reaction WH2(cyclo[CCHCHCHCH])(Cp)* → WH2(Cp)* + cyclo[CCHCHCHCH]* on W(110) | rev-vdW-DF2 | W-C distance in the transition state (breaking bond): 3.15 Å | magnitude of the transition state's imaginary frequency (rigid slab): 80 cm-1 | net Bader charge on the adsorbate in the transition state: -1.45 e | zero-point correction to the forward barrier: -0.09 eV